Simulation summary

According to r2SCAN+rVV10, KTlBr2 (P4/mmm) has a shear modulus of 7.8 GPa, a Young's modulus of 20.7 GPa, a Poisson ratio of 0.33, a density of 4.72 g/cm³, a hydrostatic bulk modulus of 19.9 GPa and a universal anisotropy index of 5.7.